## threefold-coordinated O adjacent to Sn and Nb in HfO<sub>2</sub> at Δμ(O) = −3 eV
VASP (PBEsol, Makov-Payne) results
relaxation energy of the first added electron: 0.662 eV
optical trap energy of the first electron: 1.76 eV
defect correlation energy U: 0.292 eV
E<sub>bind</sub>: -0.00111 eV

## threefold-coordinated N next to Ge in ZrO<sub>2</sub> at Δμ(O) = −2 eV
HSE results
relaxation energy of the first added electron: 1.53 eV
optical trap energy of the first electron: 2.51 eV
defect correlation energy U: -0.164 eV

## vacancy on a four-coordinated site in Y<sub>2</sub>O<sub>3</sub> for Δμ(O) = −4.5 eV
VASP (PBEsol, Makov-Payne) results
relaxation energy of the first added electron: 0.827 eV
optical trap energy of the first electron: 2.92 eV
E<sub>bind</sub>: 0.000 eV